DFT results

compound; space group; functional; formation energy [eV/atom]
PdCu6Ag; P4/mmm; r2SCAN; -0.01
Pa7Te; Fm-3m; r2SCAN; -0.24